First-principles data

formula, space group, method, avg. NN distance at the As site (3 neighbors) [angstrom]
As2O2S, C2/c, DFT-PBEsol, 2.017